Calculated properties

gas-phase electron-impact dissociative ionization e + LuCl2 → LuCl⁺ + Cl + 2e
functional: r2SCAN-D4//ωB97X-D3(BJ)
remark: not checked against measurements
thermochemical threshold at 0 K: 11.68 eV

gas-phase electron-impact dissociative ionization e + IrClBr2 → IrBr2⁺ + Cl + 2e
functional: PBE0-D3(BJ)//ωB97X-D3(BJ)
remark: not checked against measurements; a ground state's spin is unsure
thermochemical threshold at 0 K: 12.08 eV